DFT results

At the r2SCAN+rVV10 level, the reaction Co(CO)2* + H2 → Co(CO)(H2)* + CO (with the co-reactant's H-H bond parted) on amorphous Al2O3 with 7.2 OH per nm², carrying the product of O-H* + CoCp(CO)2 → O-Co(CO)2* + CpH (1.11 nm² cell) (remark: one patch of a glass that a learned potential made; the saddle covers only an earlier part of the step; the slab has a lower form) shows a Co–H separation at the saddle point for the bond that forms of 1.47 Å, a Co–C separation at the saddle point for the bond that breaks of 1.80 Å, a lower bound on the magnitude of the imaginary vibrational frequency at the transition state of 578 cm-1 and a zero-point energy correction to the transition-state energy relative to the separated reactants of 0.10 eV.

According to optB88-vdW//r2SCAN+rVV10, the reaction O-H* + Ru(tmm)(CO)3 → O-Ru(CO)3(tmm·H)* (Ru(tmm)(CO)3 = tricarbonyl(trimethylenemethane)ruthenium) on hydroxylated hexagonal La2O3(0001), with 10.0 OH per nm² (1.20 nm² cell) (remark: r2SCAN+rVV10 missed its lab check on barriers; the saddle may be that of another motion; the slab has a lower form; the surface has many forms, and lower ones may exist) has a transition-state energy relative to the separated reactants of 0.10 eV.

At the transition-state theory on rev-vdW-DF2//r2SCAN+rVV10 level, the reaction C8H10N* + H2O → PhNMe2 + OH* at a full inhibitor layer of N,N-dimethylaniline (bound by PhNMe2 → C8H10N* + ½ H2; 2.0 per nm²) on clean (110) facet of W (lateral cell area 1.48 nm², under 10 Pa of gas) (remark: r2SCAN+rVV10 missed its lab check on layers' densities and losses; a higher saddle may lie on the way; a lower path may exist; the loss may only thin the layer) shows a common logarithm of the net per-site reaction rate in s⁻¹ at 150 °C, competition from other reactions ignored of -12.6, a common logarithm of the net per-site reaction rate in s⁻¹ at 250 °C, competition from other reactions ignored of -10.1, a common logarithm of the net per-site reaction rate in s⁻¹ at 350 °C, competition from other reactions ignored of -8.3 and a common logarithm of the net per-site reaction rate in s⁻¹ at 450 °C, competition from other reactions ignored of -7.1.

At the transition-state theory on optB88-vdW//r2SCAN+rVV10 (no better than guessing on published processes) level, the initial uptake of Si(NCO)4 with no inhibitor on bare Cu(111) surface versus a methylated amorphous SiO2 surface used to model SiOCH, with 2.8 Si-CH3 and 1.4 OH per nm² (precursor pressure of 10 Pa) (remark: r2SCAN+rVV10 missed its lab check on sticking probabilities; first steps on ideal surfaces, not a film's selectivity; one patch of a glass that a learned potential made; the limits are for a further step that takes 1 s or no time; the slab may have a lower form; this approach missed its lab check on selectivity; uptake on Cu(111) may be too high) shows a lower bound on the orders of magnitude by which uptake is faster on Cu(111) than on SiOCH at 250 °C of -3.0, a lower bound on the orders of magnitude by which uptake is faster on Cu(111) than on SiOCH at 350 °C of -4.3, an upper estimate of log10 of the uptake rate on Cu(111) relative to SiOCH at 250 °C of -0.5 and an upper estimate of log10 of the uptake rate on Cu(111) relative to SiOCH at 350 °C of -0.3.

At the transition-state theory on rev-vdW-DF2//r2SCAN+rVV10 level, the reaction Hf(NEtMe)4 → Hf(NEtMe)3* + NEtMe* (with further changes of bonds; Hf(NEtMe)4 = tetrakis(ethylmethylamido)hafnium) on OH-covered m-HfO2(-111) (terminal hydroxyls: 2.3 nm⁻², bridging hydroxyls: 2.3 nm⁻²) (lateral cell area 1.31 nm², under 10 Pa of gas) (remark: this method missed its lab check on sticking probabilities; crowded by its periodic images; with estimated vibrations) shows a log10 of the rate constant from the adsorbed state in s⁻¹ at 250 °C of 6.1.

At the transition-state theory on rev-vdW-DF2//r2SCAN+rVV10 level, the reaction Hf(MeCp)2Me2 → Hf(MeCp)Me2* + MeCp* (Hf(MeCp)2Me2 = dimethylbis(methylcyclopentadienyl)hafnium) on bare Mo(110) (1.12 nm² cell, gas at 10 Pa) (remark: this method missed its lab check on sticking probabilities; a higher saddle may lie on the way; crowded by its periodic images; the adsorbed molecule has a nearly broken bond; the saddle covers only part of the step; the saddle may be that of another motion; with estimated vibrations) shows a common logarithm of the net per-site reaction rate in s⁻¹ at 150 °C, competition from other reactions ignored of 4.1, a common logarithm of the net per-site reaction rate in s⁻¹ at 250 °C, competition from other reactions ignored of 4.1, a common logarithm of the net per-site reaction rate in s⁻¹ at 350 °C, competition from other reactions ignored of 4.0 and a common logarithm of the net per-site reaction rate in s⁻¹ at 450 °C, competition from other reactions ignored of 4.0.

At the optB88-vdW//r2SCAN+rVV10 level, the reaction HfCp2Cl2 → Hf(C5H5)Cl2* + C5H5* (with further changes of bonds; HfCp2Cl2 = dichlorobis(cyclopentadienyl)hafnium) on native-oxide model for ruthenium consisting of a disordered RuO2 layer on Ru(0001) with 3.8 OH per square nanometre (1.57 nm² periodic slab model) (remark: r2SCAN+rVV10 missed its lab check on barriers; a lower path may exist; its electronic state is in doubt; one patch of a glass that a learned potential made; other bonds change too) shows a transition-state energy relative to the separated reactants of -0.54 eV.

According to transition-state theory on ωB97M-V//r2SCAN+rVV10, (1,3-cyclohexadiene)(methylcyclopentadienyl)iridium adsorbed on methylated amorphous SiO2 with 2.8 Si-CH3/nm² and 1.4 OH/nm² (model of SiOCH) (1.45 nm² periodic slab model) (remark: not checked against measurements; one patch of a glass that a learned potential made; the slab may have a lower form) has an Arrhenius activation energy for molecular desorption (250 °C) of 0.76 eV, a log10 of the rate constant for non-dissociative desorption in s⁻¹ at 150 °C of 8.7, a log10 of the rate constant for non-dissociative desorption in s⁻¹ at 250 °C of 10.4, a log10 of the rate constant for non-dissociative desorption in s⁻¹ at 350 °C of 11.6 and a log10 of the rate constant for non-dissociative desorption in s⁻¹ at 450 °C of 12.4.

At the transition-state theory on ωB97M-V//r2SCAN+rVV10 level, the reaction MoO2Br* + H2 → MoHOBr(OH)* on a-TiO2 (4.1 OH/nm²) bearing O-MoO2Br* from O-H* + MoO2Br2 → O-MoO2Br* + HBr (lateral cell area 1.46 nm², under 10 Pa of gas) (remark: not checked against measurements; one patch of a glass that a learned potential made; the precursor's own reaction is doubtful; the product can fall back, so it assumes a further step that takes 1 s; with estimated vibrations) shows a common logarithm of the net per-site reaction rate in s⁻¹ at 150 °C, competition from other reactions ignored of -18.1, a common logarithm of the net per-site reaction rate in s⁻¹ at 250 °C, competition from other reactions ignored of -14.3, a common logarithm of the net per-site reaction rate in s⁻¹ at 350 °C, competition from other reactions ignored of -11.7 and a common logarithm of the net per-site reaction rate in s⁻¹ at 450 °C, competition from other reactions ignored of -10.9.

According to transition-state theory on rev-vdW-DF2//r2SCAN+rVV10, bis(ethylcyclopentadienyl)ruthenium adsorbed on a full inhibitor layer of p-toluidine (bound by toluidine → C7H8N* + ½ H2; 4.0 per nm²) on clean (111) facet of Cu (1.48 nm² periodic slab model) (remark: not checked against measurements; with estimated vibrations) has a log10 of the rate constant for non-dissociative desorption in s⁻¹ at 150 °C of 12.9.

According to r2SCAN+rVV10, the reaction C4H10O3P* + H2 → BuPO3H2 + H* at a full inhibitor layer of butylphosphonic acid (bound by BuPO3H2 → PC4H10O3* + H*; 3.8 per nm²) on bare C54-TiSi2(001) (1.57 nm² cell) (remark: the slab has a lower form) has a H–O separation at the saddle point for the bond that forms of 1.25 Å, an interatomic H–H distance at the TS for a bond that breaks of 0.96 Å, a shorter of the two scissile oxygen–titanium bond distances at the transition state of 1.91 Å, a longer of the two scissile O–Ti bond lengths in the TS geometry of 3.71 Å, a lower bound on the magnitude of the imaginary vibrational frequency at the transition state of 646 cm-1 and a zero-point energy correction to the transition-state energy relative to the separated reactants of 0.09 eV.

According to transition-state theory on r2SCAN+rVV10, the reaction [C6H6O3P]* + Ru(tmm)(CO)3 → [C6H6O3P]Ru(tmm)(CO)2* + CO (Ru(tmm)(CO)3 = tricarbonyl(trimethylenemethane)ruthenium) at a full inhibitor layer of phenylphosphonic acid (bound by PhPO3H2 → PC6H6O3* + ½ H2; 4.5 per nm²), less one molecule per cell, on bare TiN(100) (1.78 nm² cell, gas at 10 Pa) (remark: not checked against measurements; a higher saddle may lie on the way; with estimated vibrations) has a base-10 logarithm of the Arrhenius A factor for reaction from the adsorbed precursor state in s⁻¹ at 250 °C of 11.3 and a log10 of the rate constant from the adsorbed state in s⁻¹ at 250 °C of -16.1.

According to transition-state theory on rev-vdW-DF2//r2SCAN+rVV10, the reaction [C12H28NSi]* + Ru(EtCp)2 → EtCp* + [C12H28NSi]Ru(EtCp)* (Ru(EtCp)2 = bis(ethylcyclopentadienyl)ruthenium) at a full inhibitor layer of (dimethylamino)dimethyl(octyl)silane (bound by SiMe2(nOct)(NMe2) → SiC12H28N* + ½ H2; 1.9 per nm²) on clean (0001) facet of Ru (lateral cell area 1.57 nm², under 10 Pa of gas) (remark: not checked against measurements; from a constrained structure, not a true saddle; the final products' energy is unknown; with estimated vibrations) has a common logarithm of the net per-site reaction rate in s⁻¹ at 150 °C, competition from other reactions ignored of -43.2, a common logarithm of the net per-site reaction rate in s⁻¹ at 250 °C, competition from other reactions ignored of -35.2 and a common logarithm of the net per-site reaction rate in s⁻¹ at 350 °C, competition from other reactions ignored of -29.8.

At the transition-state theory on rev-vdW-DF2//r2SCAN+rVV10 level, the reaction B2H6 → B2H5* + H* (with further changes of bonds) on Ge(100)-(2×1), with one H on each dimer atom (1.28 nm² cell, gas at 10 Pa) (remark: this method missed its lab check on sticking probabilities; a lower path may exist; with estimated vibrations) shows a log10 of the rate constant from the adsorbed state in s⁻¹ at 250 °C of -13.4.

According to r2SCAN+rVV10, H2O adsorbed on a full inhibitor layer of ethanol (bound by EtOH → C2H5O* + ½ H2; 5.4 per nm²) on clean (0001) facet of Co (1.47 nm² periodic slab model) (remark: includes a rearrangement of the surface) has a change in the cell's dipole moment on adsorption (positive if its positive end points outward) of -0.05 e Å, a work function change ΔΦ on adsorption of 0.07 eV, a ZPVE contribution to the adsorption energy of 0.09 eV and a harmonic adsorption entropy at 250 °C and 1 bar of -158 J/(mol K).

According to r2SCAN+rVV10, the reaction [C2H5O]* + MoO2Cl2 → Cl* + [C2H5O]MoO2Cl at a full inhibitor layer of ethanol (bound by EtOH + OH* → C2H5O* + H2O; 3.4 per nm²), less one molecule per cell, on amorphous MoO3 with 4.1 OH/nm² (model of the native oxide on Mo) (1.46 nm² periodic slab model) (remark: not checked against measurements; in the adsorbed product the ligand only bridges to the surface; one patch of a glass that a learned potential made) has a reaction energy from the separated reactants to the adsorbed products of -0.81 eV.

At the transition-state theory on HSE06-D3(BJ)//r2SCAN+rVV10 level, the reaction MoOCl4 → MoCl4* + O* on (2×1)-reconstructed Si(100) with each dimer capped by one NH2 and one H (NH2 groups all on the same side of the row) (lateral cell area 1.18 nm², under 10 Pa of gas) (remark: r2SCAN+rVV10 missed its lab check on sticking probabilities; an electron probably moves on adsorption; with estimated vibrations) shows a common logarithm of the net per-site reaction rate in s⁻¹ at 150 °C, competition from other reactions ignored of 3.6, a common logarithm of the net per-site reaction rate in s⁻¹ at 250 °C, competition from other reactions ignored of 4.1, a common logarithm of the net per-site reaction rate in s⁻¹ at 350 °C, competition from other reactions ignored of 4.1 and a common logarithm of the net per-site reaction rate in s⁻¹ at 450 °C, competition from other reactions ignored of 4.1.

According to transition-state theory on HSE06-D3(BJ)//r2SCAN+rVV10, the reaction Ru(C5H5)* + H2 → RuH(C5H5)* + H* (with that H on an atom that held the fragment) on β-Si3N4(0001) with 6.0 OH and 6.0 NH per nm², carrying the product of O-H* + RuCp2 → O-Ru(C5H5)* + CpH (lateral cell area 1.50 nm², under 10 Pa of gas) (remark: not checked against measurements; a higher saddle may lie on the way; an unconfirmed saddle; from a constrained structure, not a true saddle; the slab has a lower form) has an Arrhenius activation energy at 250 °C, relative to the adsorbed state of 0.97 eV, a log10 of the rate constant from the adsorbed state in s⁻¹ at 250 °C of 3.3, a log10 of the rate constant of the reverse reaction in s⁻¹ at 250 °C of 8.1 and a log10 of the forward rate per site in s⁻¹ at 250 °C, ignoring the reverse reaction of -1.5.

At the transition-state theory on HSE06-D3(BJ)//r2SCAN+rVV10 level, the reaction O-H* + HfCl4 → O-HfCl3* + HCl at a full inhibitor layer of trimethoxy(propyl)silane (bound by Si(nPr)(OMe)3 + H* → SiC5H13O2* + CH4O; 2.0 per nm²), less one molecule per cell, on amorphous WO3 with 4.1 OH per nm² (a model of tungsten's native oxide) (1.46 nm² cell, gas at 10 Pa) (remark: not checked against measurements; an unconfirmed saddle; one patch of a glass that a learned potential made; other bonds change too; with estimated vibrations) shows a common logarithm of the net per-site reaction rate in s⁻¹ at 150 °C, competition from other reactions ignored of -2.9, a common logarithm of the net per-site reaction rate in s⁻¹ at 250 °C, competition from other reactions ignored of 0.2 and a common logarithm of the net per-site reaction rate in s⁻¹ at 350 °C, competition from other reactions ignored of 1.6.

At the rev-vdW-DF2//r2SCAN+rVV10 level, the reaction O-H* + HfCl4 → O-HfCl3* + HCl at a full inhibitor layer of (dimethylamino)trimethylsilane (bound by SiMe3(NMe2) + H* → SiC3H9* + C2H7N; 3.3 per nm²), less one molecule per cell, on Si0.5Ge0.5(100) with Si–Ge dimers each carrying OH on the Si and H on the Ge, the OH alternating sides along the row (1.22 nm² periodic slab model) (remark: not checked against measurements; one random arrangement of the alloy) shows a transition-state energy relative to the separated reactants of -0.15 eV, a transition-state energy relative to the adsorbed state of 0.73 eV, an ETS(inhibited) − ETS(uninhibited), each at its best site of 0.24 eV, a reaction energy from the separated reactants to the adsorbed products of -0.27 eV and an overall reaction energy, separated reactants to separated products of -0.10 eV.

At the transition-state theory on ωB97M-V//r2SCAN+rVV10 level, the reaction Ru(acac)2(CO)2 → Ru(acac)2(CO)* + CO (Ru(acac)2(CO)2 = bis(acetylacetonato)dicarbonylruthenium) on hydroxylated monoclinic ZrO2 (-111) surface with a bridging OH density of 4.5 nm⁻² (lateral cell area 1.33 nm², under 10 Pa of gas) (remark: r2SCAN+rVV10 missed its lab check on sticking probabilities; crowded by its periodic images; includes a rearrangement of the surface; the adsorbed molecule has a nearly broken bond; with estimated vibrations) shows a log10 of the rate constant from the adsorbed state in s⁻¹ at 250 °C of -10.0.

At the rev-vdW-DF2//r2SCAN+rVV10 level, the reaction O-H* + RuCp2 → O-Ru(C5H5)* + CpH (RuCp2 = bis(cyclopentadienyl)ruthenium) on amorphous Si2N2O substrate exposing 1.7 NH2, 3.4 OH and 3.4 NH sites per square nanometer (1.18 nm² periodic slab model) (remark: r2SCAN+rVV10 missed its lab check on barriers; its edge-sharing tetrahedra may be unusually reactive; one patch of a glass that a learned potential made; the slab has a lower form) shows a transition-state energy relative to the adsorbed state of 2.13 eV and a transition-state energy relative to the separated reactants of 1.45 eV.

At the r2SCAN+rVV10 level, the reaction [C6H5N]H* + MoO2Cl2 → [C6H5N]MoOCl2(OH)* at a full inhibitor layer of aniline (bound by aniline → C6H6N* + H*; 3.6 per nm²) on clean CoSi2(111) terminated by a Si-Co-Si trilayer (1.10 nm² periodic slab model) (remark: an unconfirmed saddle) shows a H–O distance of the forming or breaking bond in the activated complex of 1.17 Å, a Mo–N distance of the forming or breaking bond in the activated complex of 2.40 Å and a N–H distance of the forming or breaking bond in the activated complex of 1.34 Å.

According to transition-state theory on optB88-vdW//r2SCAN+rVV10, the reaction Ru(tmm)(CO)3 → Ru(tmm)(CO)2* + CO (Ru(tmm)(CO)3 = tricarbonyl(trimethylenemethane)ruthenium) at a full inhibitor layer of aniline (bound by aniline + OH* → C6H6N* + H2O; 4.3 per nm²) on amorphous InGaZnO4 with 6.9 OH/nm² (lateral cell area 1.16 nm², under 10 Pa of gas) (remark: not checked against measurements; from a constrained structure, not a true saddle; one patch of a glass that a learned potential made; the final products' energy is unknown; the slab has a lower form; with estimated vibrations) has a common logarithm of the net per-site reaction rate in s⁻¹ at 150 °C, competition from other reactions ignored of -45.3, a common logarithm of the net per-site reaction rate in s⁻¹ at 250 °C, competition from other reactions ignored of -36.8 and a common logarithm of the net per-site reaction rate in s⁻¹ at 350 °C, competition from other reactions ignored of -31.0.

According to transition-state theory on r2SCAN+rVV10, bis(ethylcyclopentadienyl)ruthenium adsorbed on a full inhibitor layer of (dimethylamino)trimethylsilane (bound by SiMe3(NMe2) → SiC5H14N* + ½ H2; 0.9 per nm²) on NiSi(010) (bare, space group Pnma, shortest axis b) (1.13 nm² periodic slab model) (remark: not checked against measurements; the slab has a lower form; with estimated vibrations) has an Arrhenius activation energy for molecular desorption (250 °C) of 1.05 eV, a log10 of the frequency factor for molecular desorption in s⁻¹ at 250 °C of 18.2, a log10 of the rate constant for non-dissociative desorption in s⁻¹ at 150 °C of 5.7, a log10 of the rate constant for non-dissociative desorption in s⁻¹ at 250 °C of 8.1 and a log10 of the rate constant for non-dissociative desorption in s⁻¹ at 350 °C of 9.7.